1. Rb2InGaAs2H2 (P3m1), 2:2 superlattice: PET-OMAD-S (machine-learned potential) cell volume per atom 24.2 Å3/atom
2. Ti2AgAu (P2/m), 4 + 4 superlattice: DFT (PBEsol) net magnetic moment μ 0.25 μB/atom